First-principles data

formula; space group; case; experiment; functional; remark; formation enthalpy [eV per atom]
Al2 S1 Se1; P63mc, #186; 2D sheet, 1 monolayer; -; PBE+D3; doubtful: it includes the strain energy of another functional's geometry; -0.77
Pt2GaSb; Pmn21; -; -; PBEsol; -; -0.52
Al1 Cs1 S2; C2/c, #15; -; -; SCAN; doubtful: it includes the strain energy of another functional's geometry; -1.60
Ga1 In1 Se2; P3m1, #156; 2D sheet, 1 monolayer; -; PET-OMat-S (machine-learned potential); doubtful: it includes the strain energy of another functional's geometry; -0.53
Nb1 Si4 Ti1; F222, #22; -; -; r²SCAN+SOC; doubtful: it includes the strain energy of another functional's geometry; -0.53
zinc blende indium(III) antimonide; -; -; formation enthalpy = -30.5 kJ/mol (cubic, 298 K); PET-MAD-S 1.6+D3(BJ) (machine-learned potential); -; -0.21
HfZrO4 (HZO); P21/c, #14; -; -; PBE; doubtful: it includes the strain energy of another functional's geometry; -3.42
Mo2 Ta2 W3; Fmm2, #42; -; -; r2SCAN; doubtful: it includes the strain energy of another functional's geometry; -0.05